Simulation summary

crystal	space group	system	method	result
Cd3SiO5	P4/nmm	(101) surface	HSE06, as a correction to r2SCAN+rVV10	ionization potential from the HSE06 hybrid functional 6.93 eV; hybrid-functional (HSE06) electron affinity at the most stable facet 4.38 eV
ZrFe$_{6}$Sn$_{6}$ intermetallic	P6/mmm, No. 191	(0001) facet	RPBE	DFT-RPBE adsorption energy E$_{ads}$ of O 0.26 eV; RPBE adsorption energy of CO -0.89 eV; ΔE(*O) − ΔE(*CO) (GGA-RPBE) 1.15 eV